DFT results

According to PBEsol, BiCa2NbO6 in Pmm2 (remark: doubtful) has an electron effective mass of 2.29 m_e.
At the PBE+D3(BJ)+U level, CdMgS4Zn2 in P3m1 (+1.5% uniaxial deformation along [11-20]) shows a hole mass (harmonic mean over directions) of 0.605 m_e, an energy relative to the unstrained cell of 0.924 meV/atom and a uniaxial stress, positive in tension of 0.952 GPa.